DFT results

| Compound | System | Functional | Remark | q_O (IAO, ground state) [e] |
|---|---|---|---|---|
| SiO2/Si(001) interface | O atom (bonded to 1 H at 0.98 Å and 1 Si at 1.60 Å with an angle of 122°; 3.2 Å from the defect's centre; 3.9 Å into the amorphous SiO2 from the interface) at a Si dangling bond (backed by three O) with added NH2 (charge 0; 2.7 Å into the amorphous SiO2 from the interface) in a stack | HSE06 | one small model of the interface | -0.86 |
| monoclinic HfO2(001) film on an amorphous SiO2 substrate | O atom (bonded to 1 Si at 1.69 Å and 2 Hf at 2.12 Å; 2.8 Å from the defect's centre; 0.1 Å into the monoclinic HfO2 from the interface) at interstitial H (charge -1; 2.3 Å into the amorphous SiO2 from the interface) in a stack | HSE06 | one small model of the interface; includes a wider rearrangement of the stack; atoms move off their sites | -0.83 |